Relaxed structures from a DFT study of Bi on P's site at the In core of the 90° Shockley partial in InP (F-43m)

They can include metastable forms and reference structures, such as a clean host or a free molecule. Learned potentials proposed many of the starting structures, and made any amorphous part.

The defect in the dipole's cell (BiIn288P287, charge +2), relaxed in r2SCAN:
576
Lattice="20.4103 -20.5032 0.021 22.9027 20.5032 -0.0398 0 0 16.707" pbc="T T T"
P 11.415 -10.684 0.019
P 18.673 -10.68 0.007
P 25.868 -10.631 0.005
In 21.084 -9.821 0.006
In 28.27 -9.794 0.009
P 21.135 -7.26 0.006
P 28.301 -7.245 0.01
In 8.98 -6.361 0.005
In 16.333 -6.417 0.005
In 23.542 -6.388 0.005
In 30.702 -6.415 0.029
P 16.477 -3.857 0.005
P 30.783 -3.851 0.011
P 37.698 -3.927 -0.002
P 23.69 -3.829 -0.001
In 18.923 -2.999 0.002
In 26.097 -2.948 -0.006
P 19.316 -0.457 0.006
In 21.733 0.444 -0.011
In 14.407 0.564 0.007
P 36.876 2.93 -0.012
P 22.044 2.991 -0.006
P 14.855 3.067 -0.012
In 17.289 3.851 -0.002
In 24.468 3.871 -0.011
P 17.392 6.401 0.009
P 24.586 6.425 -0.005
P 31.875 6.355 0.036
In 34.302 7.236 -0.011
In 12.656 7.27 -0.008
In 19.794 7.259 -0.001
In 27.01 7.27 -0.002
P 12.648 9.805 -0.001
P 19.824 9.813 0.005
P 27.055 9.833 -0.009
In 15.043 10.64 0.039
In 22.223 10.681 -0.01
In 29.477 10.687 0.003
P 22.18 13.24 -0.018
P 29.464 13.258 -0.022
In 17.396 14.03 -0.003
In 24.584 14.093 -0.028
In 31.859 3.776 0.11
P 15.008 13.184 0.092
In 33.188 -3.08 0.289
P 33.937 -0.611 0.9
P 36.01 -0.628 1.738
P 30.044 -0.49 2.005
P 7.086 -0.419 2.039
P 15.665 -0.428 2.023
In 4.664 0.438 2.024
In 40.859 0.442 2.03
In 25.37 0.454 1.992
In 23.234 17.511 2.038
P 22.862 20.059 2.028
P 17.626 -17.515 2.082
In 20.031 -16.648 2.085
P 19.91 -14.096 2.09
P 27.071 -14.022 2.081
In 15.027 -13.286 2.097
In 22.31 -13.232 2.091
P 15.038 -10.709 2.099
P 22.282 -10.678 2.091
P 29.445 -10.655 2.092
In 31.856 -9.877 2.097
In 10.209 -9.791 2.111
In 17.461 -9.837 2.099
In 24.676 -9.802 2.094
P 17.519 -7.267 2.105
P 24.717 -7.251 2.091
P 31.845 -7.344 2.099
P 10.233 -7.202 2.097
In 12.69 -6.391 2.088
In 19.944 -6.409 2.097
In 27.116 -6.404 2.092
P 5.232 -3.831 2.086
P 12.781 -3.821 2.058
P 20.095 -3.848 2.1
P 27.224 -3.849 2.079
In 36.518 -3.14 2.101
In 15.26 -2.977 2.075
In 22.519 -2.965 2.082
In 29.621 -3.029 2.095
In 7.652 -2.941 2.077
P 22.924 -0.424 2.058
In 18.122 0.428 2.06
P 4.378 2.99 2.054
P 18.443 2.974 2.083
P 25.689 2.999 2.062
P 11.379 3.132 2.13
In 35.54 3.711 2.075
In 20.857 3.849 2.077
In 28.149 3.827 2.071
In 6.721 3.946 2.069
In 13.772 3.921 2.119
P 35.503 6.307 2.065
P 20.978 6.405 2.087
P 28.23 6.393 2.08
P 13.823 6.458 2.1
In 30.667 7.23 2.128
In 9.055 7.312 2.06
In 16.229 7.264 2.102
In 23.385 7.277 2.082
P 16.24 9.807 2.12
P 23.427 9.835 2.081
P 30.698 9.813 2.092
In 18.633 10.662 2.094
In 25.84 10.69 2.077
P 18.588 13.214 2.094
P 25.812 13.252 2.064
In 20.975 14.085 2.072
In 28.228 14.11 2.065
P 20.847 16.642 2.051
In 34.228 -6.528 2.227
P 33.027 2.884 2.248
P 34.168 -3.992 2.412
In 32.349 0.417 2.647
In 10.813 0.698 2.702
P 39.574 -0.44 4.047
In 28.821 0.434 4.037
In 37.091 0.424 3.987
In 8.331 0.632 4.018
P 3.571 -0.443 4.143
P 26.433 -0.428 4.127
In 1.152 0.435 4.139
In 21.726 0.443 4.148
P 36.849 2.965 4.144
In 39.289 3.828 4.124
In 24.478 3.859 4.15
In 24.585 14.095 4.15
P 24.457 16.653 4.129
In 19.647 17.525 4.128
P 21.229 -17.52 4.17
In 23.617 -16.648 4.173
P 16.276 -14.117 4.178
P 23.502 -14.097 4.179
In 18.692 -13.252 4.177
In 25.883 -13.213 4.184
P 11.419 -10.697 4.192
P 18.677 -10.693 4.179
P 25.847 -10.67 4.183
In 13.842 -9.819 4.189
In 21.086 -9.829 4.179
In 28.243 -9.845 4.182
P 21.14 -7.271 4.178
P 28.246 -7.308 4.182
P 13.883 -7.24 4.196
In 30.66 -6.577 4.193
In 16.318 -6.381 4.189
In 23.541 -6.392 4.176
In 9.028 -6.274 4.182
P 30.641 -4.056 4.168
P 37.711 -3.9 4.202
P 16.436 -3.806 4.197
P 23.683 -3.837 4.168
P 9.055 -3.653 4.163
In 3.957 -2.99 4.165
In 11.617 -2.986 4.188
In 18.901 -2.971 4.181
In 26.087 -2.973 4.163
P 19.268 -0.424 4.178
In 14.763 0.452 4.213
P 14.922 3.002 4.183
P 22.051 2.99 4.158
P 29.345 2.952 4.181
P 7.856 3.146 4.172
In 17.321 3.856 4.188
In 10.209 4.066 4.162
P 31.871 6.346 4.24
P 17.401 6.406 4.191
P 24.598 6.421 4.162
P 10.237 6.575 4.188
In 34.304 7.219 4.161
In 12.654 7.322 4.18
In 19.801 7.262 4.178
In 27.021 7.278 4.164
P 19.827 9.814 4.179
P 27.072 9.848 4.161
P 12.642 9.853 4.183
In 15.055 10.63 4.216
In 22.224 10.683 4.17
In 29.495 10.72 4.172
P 22.182 13.24 4.16
P 29.506 13.305 4.151
In 17.401 14.05 4.188
P 12.395 -0.508 4.278
In 31.842 3.767 4.331
P 15.031 13.166 4.268
In 32.928 -3.115 4.491
P 32.249 -0.628 5.126
P 30.169 -0.621 5.947
P 36.128 -0.501 6.133
P 7.221 -0.37 6.129
In 40.83 0.43 6.136
P 5.235 -3.819 6.249
In 29.582 -3.113 6.24
In 7.65 -2.919 6.231
P 22.911 -0.423 6.235
In 4.771 0.446 6.199
In 25.329 0.469 6.234
P 4.381 2.989 6.244
P 25.668 3.011 6.249
P 11.408 3.116 6.238
In 28.113 3.856 6.24
In 25.848 10.692 6.249
P 25.818 13.257 6.237
In 20.981 14.099 6.245
In 28.232 14.117 6.234
P 20.848 16.656 6.219
In 23.237 17.521 6.215
P 22.866 20.07 6.173
P 17.604 -17.525 6.254
In 20.017 -16.662 6.257
P 19.9 -14.106 6.266
P 27.069 -14.023 6.287
In 15.074 -13.249 6.271
In 22.301 -13.242 6.267
P 15.062 -10.686 6.27
P 22.274 -10.686 6.27
P 29.44 -10.624 6.287
In 31.854 -9.851 6.299
In 10.213 -9.791 6.277
In 17.481 -9.825 6.266
In 24.666 -9.807 6.268
P 17.536 -7.262 6.261
P 24.704 -7.257 6.268
P 31.847 -7.316 6.305
P 10.23 -7.2 6.273
In 12.68 -6.365 6.297
In 19.957 -6.404 6.264
In 27.104 -6.427 6.27
P 27.187 -3.876 6.264
P 12.764 -3.779 6.335
P 20.107 -3.846 6.255
In 22.527 -2.965 6.257
In 36.514 -3.046 6.274
In 15.262 -2.926 6.31
In 18.149 0.438 6.317
In 11.488 0.604 6.32
P 18.485 2.984 6.27
In 35.636 3.835 6.275
In 6.721 3.942 6.276
In 13.827 3.928 6.277
In 20.891 3.855 6.256
P 20.996 6.413 6.262
P 28.22 6.415 6.259
P 35.554 6.394 6.251
P 13.829 6.463 6.26
In 9.037 7.348 6.281
In 16.237 7.272 6.284
In 23.401 7.279 6.252
In 30.654 7.257 6.304
P 16.243 9.814 6.305
P 23.436 9.839 6.255
P 30.695 9.831 6.267
In 18.64 10.661 6.269
P 18.6 13.209 6.266
In 34.241 -6.516 6.371
P 15.697 -0.383 6.414
P 33.213 2.939 6.43
P 34.195 -3.975 6.486
In 33.846 0.465 6.819
In 29.113 0.443 8.188
In 37.37 0.401 8.165
P 21.219 -17.525 8.343
In 23.603 -16.648 8.349
P 8.855 -3.832 8.349
P 23.692 -3.822 8.348
In 3.983 -2.972 8.345
In 11.295 -3.012 8.325
In 26.098 -2.944 8.346
P 10.483 -0.533 8.291
P 19.378 -0.458 8.345
P 39.761 -0.454 8.27
P 3.626 -0.422 8.319
P 26.62 -0.416 8.252
In 1.169 0.43 8.304
In 8.133 0.491 8.345
In 21.775 0.45 8.331
P 36.879 2.93 8.342
P 7.92 3.043 8.334
P 22.066 2.998 8.347
P 29.376 2.983 8.309
In 39.297 3.837 8.32
In 24.483 3.875 8.342
P 24.592 6.428 8.348
P 10.247 6.486 8.339
In 34.301 7.236 8.343
P 27.05 9.83 8.344
In 22.242 10.704 8.343
P 29.439 13.242 8.332
P 22.195 13.261 8.335
In 24.6 14.112 8.326
P 24.477 16.671 8.304
In 19.652 17.495 8.317
P 16.284 -14.11 8.361
P 23.502 -14.091 8.354
In 18.699 -13.245 8.358
In 25.869 -13.167 8.357
P 11.415 -10.683 8.373
P 18.678 -10.684 8.358
P 25.864 -10.623 8.359
In 13.847 -9.837 8.362
In 21.088 -9.82 8.358
In 28.259 -9.769 8.365
P 13.909 -7.268 8.353
P 21.14 -7.259 8.357
P 28.297 -7.225 8.365
In 8.949 -6.395 8.362
In 16.342 -6.413 8.355
In 23.544 -6.383 8.357
In 30.703 -6.409 8.381
P 16.493 -3.854 8.35
P 37.703 -3.922 8.351
P 30.782 -3.846 8.365
In 18.939 -2.992 8.353
P 15 3.123 8.361
In 17.383 3.918 8.36
In 10.28 3.951 8.363
P 31.874 6.356 8.389
P 17.44 6.457 8.367
In 12.652 7.29 8.353
In 19.834 7.296 8.354
In 27.014 7.269 8.351
P 12.647 9.822 8.353
P 19.845 9.844 8.359
In 15.046 10.648 8.394
In 29.469 10.676 8.356
P 15.011 13.192 8.446
In 17.4 14.035 8.351
In 14.53 0.612 8.509
In 31.857 3.777 8.463
In 33.188 -3.078 8.642
P 33.935 -0.609 9.254
In 12.058 0.605 9.913
P 36.009 -0.627 10.09
P 12.777 -3.762 10.331
In 25.384 0.457 10.348
P 17.632 -17.517 10.437
In 20.038 -16.652 10.439
P 19.912 -14.098 10.444
P 27.065 -14.024 10.426
In 15.029 -13.293 10.449
In 22.311 -13.234 10.444
P 15.045 -10.718 10.448
P 22.283 -10.678 10.445
P 29.438 -10.632 10.442
In 17.466 -9.841 10.448
In 24.673 -9.796 10.449
P 10.235 -7.193 10.448
P 24.715 -7.244 10.446
In 19.95 -6.409 10.448
In 12.684 -6.346 10.403
P 5.232 -3.818 10.448
P 20.106 -3.848 10.45
P 27.221 -3.841 10.435
In 22.527 -2.96 10.436
In 29.62 -3.026 10.45
In 15.294 -2.939 10.413
P 30.038 -0.486 10.359
P 15.889 -0.436 10.42
P 22.944 -0.42 10.414
In 4.758 0.443 10.448
In 18.271 0.434 10.439
In 40.886 0.443 10.373
P 4.373 2.986 10.415
P 18.5 2.988 10.444
P 25.695 3.003 10.421
P 11.427 3.054 10.421
In 35.54 3.71 10.428
In 28.153 3.829 10.427
In 6.713 3.94 10.389
In 20.896 3.864 10.44
In 13.79 3.969 10.423
P 35.503 6.306 10.418
P 21 6.419 10.442
P 28.233 6.396 10.435
In 9.037 7.342 10.4
In 23.402 7.288 10.439
P 23.436 9.846 10.435
P 30.702 9.816 10.445
In 18.642 10.676 10.449
In 25.847 10.699 10.432
P 18.595 13.226 10.448
P 25.817 13.262 10.42
In 20.983 14.095 10.427
In 28.231 14.121 10.425
P 20.857 16.651 10.406
In 23.246 17.517 10.394
P 22.901 20.068 10.361
In 31.854 -9.868 10.452
In 10.213 -9.783 10.466
P 17.528 -7.273 10.45
P 31.844 -7.336 10.452
In 27.114 -6.396 10.452
In 36.52 -3.138 10.454
In 7.651 -2.928 10.47
P 7.206 -0.383 10.533
P 13.839 6.496 10.451
In 30.669 7.234 10.483
In 16.248 7.284 10.455
P 16.248 9.824 10.475
In 34.229 -6.525 10.581
P 33.025 2.884 10.601
P 34.169 -3.989 10.765
In 32.346 0.418 11
P 12.395 -0.465 12.222
In 37.092 0.424 12.333
P 39.576 -0.44 12.381
In 28.821 0.436 12.396
P 21.228 -17.52 12.53
In 23.617 -16.648 12.532
P 16.276 -14.117 12.532
P 23.502 -14.096 12.534
In 18.692 -13.252 12.529
In 25.882 -13.212 12.53
P 11.419 -10.696 12.545
P 18.676 -10.692 12.533
P 25.846 -10.669 12.535
In 13.841 -9.814 12.525
In 21.086 -9.828 12.533
In 28.243 -9.844 12.542
P 21.139 -7.269 12.534
P 28.245 -7.307 12.539
P 13.883 -7.235 12.504
In 30.66 -6.576 12.549
In 16.323 -6.392 12.53
In 23.54 -6.39 12.534
In 9.036 -6.261 12.537
P 30.64 -4.056 12.522
P 16.451 -3.824 12.529
P 23.682 -3.835 12.527
P 9.075 -3.642 12.529
In 3.958 -2.991 12.531
In 18.912 -2.975 12.53
In 26.087 -2.97 12.523
In 11.646 -2.928 12.474
P 3.572 -0.443 12.515
P 26.432 -0.425 12.491
In 1.153 0.436 12.496
In 14.767 0.416 12.521
In 21.78 0.444 12.526
P 14.92 2.985 12.49
P 22.064 2.994 12.529
P 29.345 2.953 12.538
P 36.849 2.965 12.496
P 7.856 3.148 12.486
In 17.31 3.848 12.519
In 39.289 3.828 12.476
In 24.488 3.864 12.513
In 10.225 4.038 12.469
P 17.404 6.401 12.54
P 24.603 6.425 12.521
P 10.241 6.557 12.485
In 34.304 7.22 12.514
In 12.651 7.329 12.529
In 19.802 7.261 12.528
In 27.025 7.282 12.519
P 19.829 9.814 12.533
P 12.64 9.859 12.536
P 27.076 9.851 12.516
In 22.225 10.684 12.524
In 29.499 10.725 12.525
P 22.183 13.241 12.515
P 29.513 13.31 12.506
In 17.401 14.051 12.542
In 24.585 14.096 12.507
P 24.457 16.653 12.489
In 19.647 17.526 12.48
P 37.711 -3.899 12.555
P 19.345 -0.437 12.569
In 8.315 0.631 12.627
P 31.871 6.347 12.595
In 15.054 10.633 12.57
P 15.031 13.168 12.622
In 31.843 3.769 12.686
In 32.927 -3.115 12.844
P 32.249 -0.628 13.48
In 10.831 0.72 13.798
P 30.17 -0.622 14.303
P 36.13 -0.501 14.482
In 40.805 0.429 14.479
P 11.386 3.121 14.522
In 13.778 3.909 14.55
P 22.83 20.062 14.507
P 17.598 -17.523 14.609
In 20.01 -16.657 14.611
P 19.898 -14.102 14.621
P 27.075 -14.018 14.631
In 15.071 -13.241 14.622
In 22.3 -13.239 14.62
P 15.055 -10.676 14.617
P 22.273 -10.683 14.625
P 29.448 -10.652 14.633
In 10.213 -9.79 14.632
In 17.477 -9.824 14.62
In 24.667 -9.811 14.623
P 17.529 -7.262 14.616
P 24.703 -7.26 14.624
P 10.238 -7.199 14.621
In 12.691 -6.378 14.61
In 19.951 -6.407 14.62
In 27.105 -6.431 14.629
P 27.188 -3.88 14.621
P 5.238 -3.834 14.61
P 12.78 -3.806 14.616
P 20.102 -3.849 14.615
In 29.582 -3.114 14.596
In 15.262 -2.977 14.637
In 22.524 -2.968 14.617
In 36.512 -3.047 14.627
In 7.659 -2.942 14.606
P 7.088 -0.424 14.617
P 22.921 -0.427 14.624
In 4.672 0.441 14.63
In 18.136 0.428 14.65
In 25.335 0.469 14.606
P 4.384 2.992 14.605
P 18.447 2.974 14.621
P 25.67 3.011 14.612
In 20.864 3.847 14.613
In 35.636 3.836 14.627
In 28.114 3.857 14.599
In 6.726 3.95 14.589
P 13.826 6.449 14.6
P 20.982 6.403 14.617
P 28.221 6.416 14.616
P 35.554 6.395 14.604
In 9.061 7.312 14.607
In 16.227 7.263 14.626
In 23.391 7.271 14.608
P 23.431 9.831 14.609
P 30.696 9.833 14.62
In 18.635 10.653 14.621
In 25.844 10.685 14.604
P 18.595 13.202 14.62
P 25.815 13.248 14.593
In 20.975 14.092 14.6
In 28.23 14.106 14.59
P 20.839 16.65 14.573
In 23.226 17.516 14.57
In 31.854 -9.857 14.655
P 31.846 -7.321 14.66
In 34.239 -6.518 14.725
P 15.678 -0.432 14.715
In 30.655 7.258 14.659
P 16.24 9.806 14.657
P 34.193 -3.976 14.84
P 33.214 2.938 14.783
In 33.848 0.465 15.171
In 29.117 0.442 16.545
In 37.365 0.4 16.518
P 39.754 -0.456 16.623
P 26.626 -0.421 16.616
Bi 11.404 -0.189 16.627
P 21.214 -17.517 16.697
In 23.602 -16.638 16.702
P 16.28 -14.103 16.714
P 23.503 -14.084 16.708
In 18.695 -13.241 16.713
In 25.878 -13.175 16.709
In 13.844 -9.829 16.713
P 13.896 -7.258 16.703
P 8.945 -3.78 16.699
In 3.965 -2.993 16.696
In 11.442 -3.044 16.695
P 3.482 -0.46 16.675
In 1.069 0.432 16.658
In 8.141 0.574 16.677
P 29.379 2.981 16.664
P 7.908 3.094 16.684
In 39.29 3.843 16.673
In 10.291 3.925 16.674
P 10.254 6.465 16.689
P 24.459 16.65 16.657
In 19.644 17.492 16.67
